Simulation summary

[PBEsol] magnesium lead tin sulfide (Mg2Pb2SnS5) (space group R3m) (remark: doubtful: the gap is so narrow that the bands may be inverted): CBM effective mass = 0.29 m₀
[PET-OMAD-S (machine-learned potential)] MgMoN2 (space group P63/mmc), at 12 GPa (remark: without LO-TO splitting): highest phonon wavenumber at q = 0 (without LO–TO splitting) = 832 1/cm
[PBEsol] potassium sodium thallium iodide (KNaTl2I4) (space group P2/m): minimum optical phonon frequency ω_min at the Γ point (imaginary modes negative) = 20.54 1/cm, average high-frequency dielectric constant = 4.388, long-wavelength refractive index n∞ averaged over polarisation directions = 2.095
[SevenNet-0 (machine-learned potential)] V-W-Ru compound V2WRu (space group Fm-3m), at p = 3 GPa: minimum optical phonon frequency ω_min at the Γ point (imaginary modes negative) = 113.9 1/cm
[r2SCAN] La-Ag-Ga compound La2AgGa3 (space group P3m1) (remark: doubtful): 300 K lattice-scattering resistivity in the basal plane = 69.09 uOhm cm, c-axis resistivity due to electron-phonon scattering at 300 K = 163.7 uOhm cm, electron-phonon coupling strength λ = 0.207, electron MFP at 300 K = 11.49 nm
[SevenNet-l3i5 (machine-learned potential)] Ti-W-Ru compound Ti4WRu3 (space group P4/mmm): volume per atom = 15.1 A^3/atom
[PET-MAD-S 1.6 (machine-learned potential)] indium lead chloride (In2PbCl6) (space group R3): volume per atom = 29.1 A^3/atom
[r2SCAN] Ga2InBPN3 (space group Cm): density = 5.553 g cm⁻³, avg. NN distance rNN = 1.859 Å, cell parameter a = 10.79 Å, unit-cell edge length b = 3.299 Å, c lattice constant = 5.782 Å, β (conventional cell) = 100.9 deg